First-principles data

We ran rev-vdW-DF2 on LiCa2SbTe4 [I4/mmm] and found that its E_form is -1.05 eV per atom.